First-principles data

amorphous SiO2 with 4.1 OH/nm², band of the symmetric Si-O stretch of O bonded to C and Si (mixed with the symmetric Si-O stretch of O bonded to two Si; one mode per cell) at the reacting site after the step O-H* + SiPh(OMe)3 → O-SiPh(OMe)2* + MeOH, lateral cell size 1.5 nm² / rev-vdW-DF2 (remark: not checked against measurements; one small patch, and a learned potential made the glass; the product may have lower forms) / out-of-plane IR intensity per cell: 3.2 km/mol